DFT results

Calculations on the reaction F* + Hf(MeCp)2Me(OMe) → OMe* + Hf(MeCp)2MeF (Hf(MeCp)2Me(OMe) = methoxo(methyl)bis(methylcyclopentadienyl)hafnium) on amorphous Al2O3 surface with 7.2 F atoms per nm² (2.22 nm² surface unit cell, gas-phase pressure of 10 Pa) with transition-state theory on HSE06-D3(BJ)//r2SCAN+rVV10 (remark: not checked against measurements; one patch of a glass that a learned potential made; the slab has a lower form) yield a kB T² d ln k_des/dT for the gaseous product at 250 °C of 1.28 eV and a log10 of the desorption rate constant of the gaseous product in s⁻¹ at 250 °C of 6.9.
With transition-state theory on r2SCAN+rVV10, we obtain for the reaction C4H9S* + H* → BuSH at a full inhibitor layer of butanethiol (bound by BuSH + NH2* → C4H9S* + NH3; 3.8 per nm²) on (001)-oriented monoclinic HfO2 with an aminated surface of 3.8 NH2 bridges and 3.8 OH bridges per nm² (surface cell area 1.06 nm²) (remark: this method missed its lab check on layers' densities and losses; the slab has a lower form) a kB T² d ln k_des/dT for the gaseous product at 250 °C of 1.14 eV, a log10 of the pre-exponential factor for product desorption in s⁻¹ at 250 °C of 17.9 and a log10 of the desorption rate constant of the gaseous product in s⁻¹ at 250 °C of 6.9.
Calculations on the reaction Mo(PhEt)(PhEt·H)* + H2 → MoH(PhEt)(PhEt·H)* + H* (with that H on an atom that held the fragment, and then MoC16H22 leaves to the gas) on a-SiO2 (4.1 OH/nm²) bearing O-Mo(PhEt)(PhEt·H)* formed by O-H* + Mo(PhEt)2 → O-Mo(PhEt)(PhEt·H)* (1.45 nm² surface unit cell, gas-phase pressure of 10 Pa) with transition-state theory on HSE06-D3(BJ)//r2SCAN+rVV10 (remark: not checked against measurements; one patch of a glass that a learned potential made; the precursor's own reaction is doubtful; the slab has a lower form) yield a kB T² d ln k_des/dT for the gaseous product at 250 °C of 1.40 eV and a log10 of the desorption rate constant of the gaseous product in s⁻¹ at 250 °C of 6.4.
With transition-state theory on rev-vdW-DF2//r2SCAN+rVV10, we obtain for the reaction [C4H9S]* + GaMe3 → Me* + [C4H9S]GaMe2 (GaMe3 = trimethylgallium) at a full inhibitor layer of butanethiol (bound by BuSH → C4H9S* + ½ H2; 5.6 per nm²) on pristine (100) surface of TiN (1.78 nm² surface unit cell, gas-phase pressure of 10 Pa) (remark: not checked against measurements; in the adsorbed product the ligand only bridges to the surface; the reference layer relaxed to a lower form; the separated products may be too high; with estimated vibrations) a kB T² d ln k_des/dT for the gaseous product at 250 °C of 0.82 eV and a log10 of the desorption rate constant of the gaseous product in s⁻¹ at 250 °C of 12.5.